Crystal & Space group & Case & Theory & ε$_s$ \\
\hline
Sc$_2$ZnGeN$_4$ & I$\bar{4}$ & (110) biaxial strain, ε = +0.8% & DFT (PBEsol) & 12.4 \\